DFT results

[rev-vdW-DF2] GaBNAs (P-6m2), +0.5% biaxial strain in the (0001) plane (remark: doubtful: the gap is so narrow that the bands may be crossed or inverted): calculated minimum direct band gap = 0.328 eV
[PBEsol+DMFT] fluorite-type cobalt disilicide (Fm-3m): highest long-lived on-site d-electron moment in the paramagnetic (PM) phase = 0.033 Bohr magnetons, largest unscreened (instantaneous) d-shell local moment = 1.273 Bohr magnetons, quasiparticle mass renormalization = 1.107
[HSE06+D3(BJ)] P2Se (P2_1/m): calculated Eg = 0.62 eV
[WC] BeAg2PbTe4 (I-42m): DOS within ~0.2 eV of EF = 0.517 states/eV per atom